First-principles data

In on Hf's site next to S on O's site in monoclinic HfO2 (P21/c) (in its lowest form at each charge) was studied in HSE06 (remark: not checked against measurements), where its ε(+1/-1) − E_VBM at ΔV/V = -1.5% (hydrostatic) equals 2.196 eV, its ε(+1/-1) − E_VBM at ΔV/V = +1.5% (hydrostatic) equals 2.203 eV, its defect level E(+1/-1) − E_v, (001) biaxial strain of -2% equals 2.330 eV, its defect level E(+1/-1) − E_v, (001) biaxial strain of +2% equals 2.128 eV, its CTL (+1/-1) referenced to the valence band edge at -1% strain, uniaxial loading along [100] equals 2.208 eV and its CTL (+1/-1) referenced to the valence band edge at +1% strain, uniaxial loading along [100] equals 2.188 eV.
An In atom (bonded to 6 O; 3.89 Å from the defect) at an O vacancy holding two H (charge 0; as two H on metals; the missing O was bonded to 2 In and 1 Zn; nearest metals Zn at 2.0 Å, In at 2.2 Å, In at 2.5 Å, Zn at 2.7 Å and In at 3.5 Å) in amorphous ternary oxide containing indium and zinc in a mole ratio of 5 to 1 was studied in LAK on r2SCAN geometries (remark: such values missed their lab check, which had only other elements; a learned potential made the glass; includes a lasting rearrangement of the glass), where its ¹¹⁵In quadrupolar coupling constant C_Q equals -192 MHz.
Within r2SCAN+rVV10//rev-vdW-DF2, cyclo[CH(O)CHCHCHCHCH]* on W(110) (remark: the same calculation in rev-vdW-DF2 missed its lab check) is found to have a formation energy w.r.t. H2O(g) + CH4(g) + H2(g) of 4.29 eV.
a capacitor at V = 0 (film: wurtzite Al0.67Sc0.33N (0001), both electrodes: TiN (111) with Ti termination) (8 cation planes thick, ordered alloy with zigzag chains of the rarer cation, rock-salt TiN strained to fit the film, abrupt single-domain model, polarized from bottom to top, with one added N atom in the layer of cation plane 6 from the bottom, one per 55 Å², neutral cell) was studied in r2SCAN+rVV10 (remark: not checked against measurements; the electrode is strained by up to 5.6%), where its nearest-neighbour Sc distance of the extra N after relaxation equals 2.14 angstrom, its distance from the added N to the nearest N (after relaxation) equals 1.48 Å and its nearest-neighbour Al distance of the extra N after relaxation equals 1.84 angstrom.
the wet-etch step in which aqueous OH⁻ with N(CH3)4⁺ cleaves the Ge-Ge bond of GeH(OH)2-GeH3 (cluster model of Ge) (microsolvated by 3 additional H2O, c(preassociated etchant) = 1 mol/L, associative path) was studied in ωB97M-V/C-PCM//B3LYP-D4 (remark: this method missed its lab check; the change with temperature is unreliable; ωB97M-V's barriers for Ge and SiGe are far above those from measured etch rates), where its log10 of the per-bond transition state theory rate in s⁻¹ at 80 °C with 1 M preformed etchant complex equals 4.2.
the rupture of the Al–O linkage of Al(OH)2(H2O)–OSi(OH)3 (a molecular model of aluminum silicate) on reaction with HF in water (microsolvated by 3 extra waters, 1 mol/L etchant, metal binds the entering ligand first) was studied in ωB97M-V/SMD//B3LYP-D4 (remark: this method missed its lab check; includes the metal's uptake of water; the metal may hold too few waters; forms with a further bridge, which can be much lower, were left out), where its electronic energy of the product complex relative to the isolated reactants equals -107.9 kJ mol⁻¹.
A surface Al atom (bonded to 4 O; 2.2 Å below the adsorbate-free surface's top heavy atom) beside intact adsorbed pyridine on clean a-Al2O3 slab (at a coverage of 0.90/nm²) was studied in r2SCAN on r2SCAN+rVV10 geometries (remark: one small patch, and a learned potential made the glass; a bond of the surface opens), where its atoms-in-molecules (AIM) charge on Al in the ground state equals 2.47 e and its atoms-in-molecules (AIM) charge on Al with the core vacancy present and its charge counted equals 2.94 e.
the product-complex minimum on the gas-phase potential energy surface for the protolysis RuClF4 + HCl → RuCl2F3 + HF (spin quartet) was studied in PW6B95-D3(BJ)//ωB97X-D3(BJ) (remark: not checked against measurements), where its enthalpy change from the free reactants at 298 K equals -83.4 kJ mol⁻¹.
Within r2SCAN+rVV10, a shorted capacitor of tetragonal (P42/nmc) ZrO2 (100) between RuAl(110) electrodes (8 cation planes thick, clamped to the polar phase's lattice, pseudocubic indices, fourfold axis in the plane along the polar phase's long axis, CsCl-type RuAl strained to fit the film, abrupt single-domain model) (remark: not checked against measurements) is found to have a minor principal strain imposed on the electrode to fit the film (positive in tension) of 2.1 % and a higher principal epitaxial strain of the electrode on the film (tensile positive) of 3.9 %.
Within r²SCAN, Rh_{Mo} in molybdenum phosphide (P-6m2) (chemical-potential range limited by precipitation of the pure elements or by vacancies forming spontaneously, without other compounds as competing phases) (remark: not checked against measurements) is found to have a solution energy of Rh under Mo-rich conditions, relative to bulk Rh of 1.12 eV and a solution energy of Rh under P-rich conditions, relative to bulk Rh of -0.29 eV.
gaseous B2Cl4 (name: diboron tetrachloride) was studied in binary-encounter-Bethe (BEB) theory on G0W0 levels//ωB97X-D3(BJ) (remark: not checked against measurements), where its ionization rate constant K_iz for Maxwellian electrons at T_e = 2 eV equals 2.4e-16 m³/s, its ionization rate constant K_iz for Maxwellian electrons at T_e = 3 eV equals 2.6e-15 m³/s, its ionization rate constant K_iz for Maxwellian electrons at T_e = 5 eV equals 2e-14 m³/s and its ionization rate constant K_iz for Maxwellian electrons at T_e = 10 eV equals 1.1e-13 m³/s.
C_2O≡Si• near the interface of SiO2 on 3C-SiC(001) (0.8 Å into the 3C-SiC from interface 2) was studied in HSE06 (remark: one site in one model), where its net spin moment, q = +1 equals 0.00 μ_B, its distance from the Si atom to its nearest bonded neighbor, O, in the +1 charge state equals 1.611 angstrom and its IAO atomic charge of Si for the defect in charge state +1 equals 1.42 e.